{"compound": "bare TiN(100)", "system": "reaction MoF6 → MoF5* + F* at a full inhibitor layer of acetylacetone (enol) (bound by Hacac → C5H7O2* + ½ H2; 3.4 per nm²), less one molecule per cell,, 1.78 nm² cell, gas at 10 Pa", "method": "transition-state theory on r2SCAN+rVV10", "remark": "not checked against measurements; its electronic state is in doubt; other bonds change too; the product can fall back, so it assumes a further step that takes 1 s; with estimated vibrations", "log10 of the net turnover frequency in s⁻¹ at 250 °C, neglecting competing reactions": 0.6, "log10 of the net turnover frequency in s⁻¹ at 400 °C, neglecting competing reactions": 0.7, "log10 of the net turnover frequency in s⁻¹ at 550 °C, neglecting competing reactions": 0.8}
{"compound": "amorphous InGaZnO₄ quenched at 270 K/ps", "system": "In atom (bonded to 4 O; to 5 O without the defect; 2.65 Å from the defect) at an O vacancy (charge +2; the missing O was bonded to 2 In and 1 Ga; nearest metals In at 2.6 Å, In at 2.6 Å, Zn at 2.8 Å, In at 2.9 Å and Ga at 3.1 Å)", "method": "LAK on r2SCAN geometries", "remark": "such values missed their lab check, which had only other elements; a learned potential made the glass", "¹¹⁵In quadrupolar coupling constant C_Q [MHz]": 526}
{"compound": "the reaction O2* → 2 O* on Ru(0001) precovered with 1.3 dmbd per nm²", "system": "1.59 nm² cell, dmbd: 2,3-dimethylbutadiene", "method": "rev-vdW-DF2", "remark": "this method missed its lab check on clean surfaces' barriers; any barrier to entering the layer is left out", "saddle-point energy with respect to the gaseous reactant [eV]": -2.29}
{"compound": "6-atom W nucleus on a Rh(111) substrate", "system": "minimum-energy surface-parallel geometry", "method": "PBEsol", "shortest W-W distance in the cluster [Å]": 2.59, "shortest distance to a surface Rh atom [Å]": 2.44, "sum of the Bader charges of the cluster atoms [e]": 2.30, "m_s of the cluster (Hirshfeld, net) [Bohr magnetons]": 0.0, "cluster–support adhesion energy, E_adh (gas-phase cluster fixed in the adsorbed geometry as reference, positive for binding) [eV]": 24.41}